Computed values

When an O vacancy near the interface of amorphous La2O3 on amorphous SiO2 (4.9 Å into the amorphous La2O3 from interface 2, at a site bonded to 4 La) is calculated with r²SCAN (remark: one site in one model; the glass itself may hold the carrier; the defect moves or rebonds away from this site; a lower structure may be missing; the same calculation in HSE06 missed its lab check), the transition level above valence band of amorphous La2O3 (+2/+1) is 3.20 eV.